At the r2SCAN+rVV10 level, a C atom (in a molecule with no bond to the surface; bonded to 3 H and C) of intact adsorbed BuNH2 on amorphous SiO₂ bearing 4.1 OH groups per square nanometer (0.69 nm⁻² coverage) (remark: one small patch, and a learned potential made the glass; the surface is metastable, as it has a lower form) shows a bond length C-H of 1.09 Å, a bond length C-C of 1.52 Å and a height above the adsorbate-free surface's top heavy atom of -1.3 Å.
According to r2SCAN+rVV10, a C atom (in C12H11Mo; bonded to H, 2 C and Mo, and to Mo of the surface; C-C 1.43 to 1.45 Å, C-Mo 2.22 Å, C-surface Mo 2.35 Å) of reacted Mo(C6H6)2 (split into C12H11Mo (on Mo) and H (on Mo)) on bare Mo(110) slab (0.89 nm⁻² coverage) (remark: other products may be lower) has a bond length C-H of 1.16 Å and a height above the adsorbate-free surface's top heavy atom of 2.3 Å.
According to r2SCAN+rVV10, a C atom (in C3H9Si; bonded to 3 H and Si; one of 3 alike) of reacted SiMe3Cl (split into C3H9Si (on O) and Cl (on Ru)) on (2×2)-O/Ru(0001) (0.25 ML, hcp hollow) (0.99 nm⁻² coverage) (remark: other products may be lower) has a bond length C-H of 1.09 Å, a bond length C-Si of 1.86 Å and a height above the adsorbate-free surface's top heavy atom of 2.7 Å.
According to r2SCAN+rVV10, a C atom (in C2H3O2; bonded to 3 H and C) of reacted acetic acid (split into C2H3O2 (on Al) and H (on N)) on bare AlN(10-10) (coverage 1.08 per nm²) (remark: other products may be lower) has a bond length C-H of 1.09 Å, a bond length C-C of 1.49 Å and a height above the adsorbate-free surface's top heavy atom of 3.6 Å.
According to r2SCAN+rVV10, a C atom (bonded to 3 H and C; one of 3 alike) of gaseous (3-aminopropyl)triethoxysilane (APTES) (isolated, in vacuum) has a bond length C-H of 1.09 Å and a bond length C-C of 1.51 Å.
According to r2SCAN+rVV10, a C atom (in C5H7O2; bonded to H and 2 C) of reacted acetylacetone (enol) (split into C5H7O2 (on Mg) and H (on O)) on clean (100) surface of MgO (0.71 nm⁻² coverage) (remark: other products may be lower) has a bond length C-H of 1.08 Å, a bond length C-C of 1.40 Å and a height above the adsorbate-free surface's top heavy atom of 3.6 Å.
According to RPBE at r2SCAN's lattice, the Hᵢ-C(Si) complex in Si-I (defect charge -1, point group C3v) has a bond length C-H (at the defect, 64-site cell, one k-point) of 1.145 Å.
At the r2SCAN+rVV10 level, a C atom (in C8H25HfN4; bonded to 3 H and N; C-N 1.48 Å; one of 2 alike) of reacted Hf(NMe2)4 (turned into C8H25HfN4 (with H from the slab, on O)) on β-Si₃N₄(0001) surface with 6.0 OH and 6.0 NH groups per nm² (0.67 nm⁻² coverage) (remark: the surface is metastable, as it has a lower form; other products may be lower) shows a bond length C-H of 1.09 Å and a height above the adsorbate-free surface's top heavy atom of 2.4 Å.
At the r2SCAN+rVV10 level, a C atom (in C3H9Si; bonded to 3 H and Si; one of 3 alike) of the adsorbed product of the step O-H* + SiMe3(NMe2) → O-SiMe3* + HNMe2 on hydroxyl-covered monoclinic HfO₂(001) with a bridging OH density of 7.6 × 10¹⁴ cm⁻² (0.95 nm⁻² coverage) (remark: the product may have lower forms) shows a bond length C-H of 1.09 Å, a bond length C-Si of 1.87 Å and a height above the adsorbate-free surface's top heavy atom of 2.3 Å.
At the r2SCAN+rVV10 level, a C atom (bonded to 3 H and C; one of 2 alike) of intact adsorbed AlMe2(OiPr) on amorphous Al₂O₃ bearing 7.2 OH groups per square nanometer (0.90 nm⁻² coverage) (remark: one small patch, and a learned potential made the glass; the surface is metastable, as it has a lower form; a bond of the surface opens) shows a bond length C-H of 1.09 Å, a bond length C-C of 1.52 Å and a height above the adsorbate-free surface's top heavy atom of 0.6 Å.
According to r2SCAN+rVV10, a C atom (bonded to H, O and 2 C) of gaseous 1-dimethylamino-2-propanol (Hdmap) (isolated, in vacuum) has a bond length C-H of 1.10 Å, a bond length C-O of 1.42 Å, a shortest bond length C-C of 1.51 Å and a longest bond length C-C of 1.52 Å.
At the r2SCAN+rVV10 level, a C atom (in C14H17Ru; bonded to H and 2 C, and to Ir of the surface; one of 2 alike) of reacted Ru(EtCp)2 (split into C14H17Ru (on Ir) and H (on Ir)) on bare Ir(111) slab (0.98 nm⁻² coverage) (remark: other products may be lower) shows a bond length C-H of 1.09 Å, a shortest bond length C-C of 1.44 Å, a longest bond length C-C of 1.48 Å, a bond length C-Ir (to the surface) of 2.12 Å and a height above the adsorbate-free surface's top heavy atom of 2.1 Å.
At the r2SCAN+rVV10 level, a C atom (bonded to 3 H and C; 2.2 Å above the adsorbate-free surface's top heavy atom) of intact adsorbed iPrOH on (001)-oriented anatase TiO₂ after surface hydroxylation (4.7 × 10¹⁴ terminal OH groups/cm²) (0.78 nm⁻² coverage) (remark: the real surface's full reconstruction is left out) shows a bond length C-H of 1.09 Å and a bond length C-C of 1.51 Å.
At the r2SCAN+rVV10 level, a C atom (bonded to 3 H and N; one of 3 alike) of intact adsorbed NMe3 on adsorbate-free CoSi₂(111) cut to expose an intact Si-Co-Si sandwich layer (0.91 nm⁻² coverage) shows a bond length C-H of 1.09 Å, a bond length C-N of 1.48 Å and a height above the adsorbate-free surface's top heavy atom of 2.6 Å.
At the r2SCAN+rVV10 level, a C atom (bonded to 2 H and 2 C; one of 2 alike) of intact adsorbed BuSH on clean (110) surface of NiAl (1.08 nm⁻² coverage) shows a bond length C-H of 1.10 Å, a bond length C-C of 1.52 Å and a height above the adsorbate-free surface's top heavy atom of 3.9 Å.
According to r2SCAN+rVV10, a C atom (bonded to H and 2 C; one of 2 alike) of intact adsorbed thiophene on bare Cu(111) (coverage 1.14 per nm²) has a bond length C-H of 1.08 Å, a shortest bond length C-C of 1.37 Å, a longest bond length C-C of 1.42 Å and a height above the adsorbate-free surface's top heavy atom of 2.7 Å.